Computed values

Compound  Space group  System  Method  Result
Ta<sub>3</sub>Pt<sub>4</sub>Cu  #47  on the lattice of Ta3Ru4Cu  r2SCAN meta-GGA  minimum optical phonon frequency ω<sub>min</sub> at the Γ point (imaginary modes negative) -119.4 cm-1
B3 beryllium telluride  -  -2.25% uniaxial strain along [110]  GFN1-xTB (tight binding)  minimum optical phonon frequency ω<sub>min</sub> at the Γ point (imaginary modes negative) 634.9 cm-1
In4AlAs4Sb  R3m  -  DFT (PBEsol)  minimum optical phonon frequency ω<sub>min</sub> at the Γ point (imaginary modes negative) 30.23 cm-1
Mg3Zn5S5Se3  P3m1  -  DFT (PBEsol)  minimum optical phonon frequency ω<sub>min</sub> at the Γ point (imaginary modes negative) 27.39 cm-1; mean clamped-ion dielectric constant 5.735; directionally averaged long-wavelength refractive index 2.395; extraordinary minus ordinary refractive index -0.069
BaPt<sub>2</sub>Zn<sub>2</sub>  #139  +2.25% shear strain between [100] and [001]  PET-OMAD-S (machine-learned potential)  minimum optical phonon frequency ω<sub>min</sub> at the Γ point (imaginary modes negative) 65.17 cm-1
LaBrI<sub>2</sub>  #63  +1.5% biaxial strain in the (010) plane  r2SCAN+D3(BJ)  minimum optical phonon frequency ω<sub>min</sub> at the Γ point (imaginary modes negative) 46.83 cm-1
KLiSnS<sub>2</sub>  #12  at 4 GPa  DFT (PBEsol)  minimum optical phonon frequency ω<sub>min</sub> at the Γ point (imaginary modes negative) 31.85 cm-1
LaZnAl  #44  +2% biaxial strain in the (001) plane, other dimensions held  r2SCAN meta-GGA  minimum optical phonon frequency ω<sub>min</sub> at the Γ point (imaginary modes negative) 68.55 cm-1